Calculated properties

| formula | space group | method | theoretical E_g [eV] |
|---|---|---|---|
| CaCu5-type GdFe₅ | - | r2SCAN | 0.0 |
| Th₃OsSe₂ | C2/m | HSE06 | 0.0 |